DFT results

| crystal | space group | system | theory | mean outward shift of the defect site's first shell of neighbours [Å] | largest shift of a host atom [Å] |
|---|---|---|---|---|---|
| W2TiMoSi4 | #25 | neutral Si monovacancy (V_Si) (next to 4 Mo, 6 Si and 2 W), supercell of 32 atoms | r²SCAN | -0.048 | 0.227 |
| La3Au8In3 | #2 | neutral Au monovacancy (V_Au) (5-fold site), supercell of 28 atoms | GGA-PBEsol | -0.393 | 1.394 |
| Ti4Pd4Zn | #139 | neutral Ti monovacancy (V_Ti), supercell of 27 atoms | r²SCAN | -0.055 | 0.478 |
| Al7PAs6 | #160 | neutral As monovacancy (V_As) (site 6 of 6), supercell of 42 atoms | r²SCAN | -0.263 | 0.418 |